Computed values

When a pair made of Mg substituting for In and an In vacancy in bixbyite indium oxide (space group Ia3̄) (charge 0, spin 1, on the In site with 6 O at a mean 2.18 Å and the In site with 6 O at a mean 2.19 Å, about C1 symmetry, nucleus: In with 5 O at 2.09 to 2.16 Å, 3.71 Å from the atom with the most spin) is calculated with DD-PBE0 on HSE06 geometries, the quadrupolar coupling constant C_Q of ¹¹⁵In is 257 MHz and the site spin magnetisation (Voronoi-cell integration) is 0.002 electrons.

We ran r2SCAN on HSE06 geometries on a pair made of Si substituting for Ga and an In vacancy in IGZO (InGaZnO₄) (space group P2/m) (Ga and Zn ordered in rows, charge -1, spin 1/2, on the In site with 6 O at a mean 2.19 Å, about C1 symmetry, nucleus: In with 6 O at 2.14 to 2.24 Å, 5.06 Å from the atom with the most spin) and found that its quadrupolar coupling constant C_Q of ¹¹⁵In is 155 MHz and its site spin magnetisation (Voronoi-cell integration) is 0.000 electrons.